r²SCAN on r²SCAN+rVV10 geometries run on anatase TiO2(001) hydroxylated to 4.7 terminal OH groups/nm², surface O atom (bonded to Ti, and to Ti of the adsorbate; level with the adsorbate-free surface's top heavy atom; one of 2 alike) beside the adsorbed product of the step (O)2TiCl2* + H2O → (O)2TiCl(OH)* + HCl (earlier: TiCl4 binds at O-H and loses Cl as HCl, then the grafted group loses Cl as HCl to another O-H), at a coverage of 0.78/nm² (remark: the real surface's full reconstruction is left out; the product may have lower forms) finished: ground-state Bader charge of O = -1.09 e, atoms-in-molecules (AIM) charge on O with the core vacancy present and its charge counted = -0.69 e, initial-state O 1s CLS range over like atoms (max − min) = 0.05 eV
CCSD(T)//ωB97X-D3(BJ) run on dissociative electron ionisation of an isolated WFCl4 molecule giving neutral WFCl3, Cl⁺ and 2 outgoing electrons (remark: not checked against measurements) finished: 0 K thermochemical limit for the reaction = 15.92 eV
PW6B95-D3(BJ)//ωB97X-D3(BJ) run on post-reactive complex in the gas-phase reaction of Hf(CH3O)4 with HBr to give Hf(CH3O)3Br and CH3OH, total electron spin 0 (remark: not checked against measurements) finished: ΔH_298 with respect to the isolated reactants = -92.8 kJ mol⁻¹
r²SCAN on HSE06 geometries run on InGaZnO4 (P2/m), Ir on Ga's site, Ga and Zn ordered in rows, charge 0, spin 1, about Cs symmetry, nucleus: O with 2 Zn at 1.96 Å, 1 Ga at 2.04 Å and 1 Ir at 2.10 Å, 2.1 Å from the atom with the most spin finished: eQV_zz/h at the ¹⁷O nucleus = -2.49 MHz, Voronoi atomic spin population ρ = 0.212 electrons